Calculated properties

BaCaAg2Bi2 in P-3m1 | r2SCAN+rVV10 | σ_abs/V for a small spherical nanoparticle in water at λ = 400–700 nm: 11 μm²/μm³ | σ_abs/V for a small spherical nanoparticle in water at λ = 700–1350 nm: 2.2 μm²/μm³
NiPt2Zn4 in R-3m | r2SCAN | σ_abs/V for a small spherical nanoparticle in water at λ = 400–700 nm: 20 μm²/μm³ | σ_abs/V for a small spherical nanoparticle in water at λ = 700–1350 nm: 4.3 μm²/μm³
Hf4AuZn3 in Pmm2 | r2SCAN | σ_abs/V for a small spherical nanoparticle in water at λ = 400–700 nm: 21 μm²/μm³ | σ_abs/V for a small spherical nanoparticle in water at λ = 700–1350 nm: 6.5 μm²/μm³
PtBi4 in C2/c | r2SCAN+rVV10 | σ_abs/V for a small spherical nanoparticle in water at λ = 400–700 nm: 12 μm²/μm³ | σ_abs/V for a small spherical nanoparticle in water at λ = 700–1350 nm: 3.9 μm²/μm³
Ca2Pd3PtAs4 in P-4m2 | r2SCAN | σ_abs/V for a small spherical nanoparticle in water at λ = 400–700 nm: 29 μm²/μm³ | σ_abs/V for a small spherical nanoparticle in water at λ = 700–1350 nm: 4.9 μm²/μm³
Ni2CuZn in P4/mmm | r2SCAN | σ_abs/V for a small spherical nanoparticle in water at λ = 400–700 nm: 21 μm²/μm³ | σ_abs/V for a small spherical nanoparticle in water at λ = 700–1350 nm: 4.5 μm²/μm³
Ce4AmN5 in I4/mmm | r2SCAN | σ_abs/V for a small spherical nanoparticle in water at λ = 400–700 nm: 12 μm²/μm³ | σ_abs/V for a small spherical nanoparticle in water at λ = 700–1350 nm: 12 μm²/μm³
Ir3PdSi4 in Pm | r2SCAN | σ_abs/V for a small spherical nanoparticle in water at λ = 400–700 nm: 8.1 μm²/μm³ | σ_abs/V for a small spherical nanoparticle in water at λ = 700–1350 nm: 5.6 μm²/μm³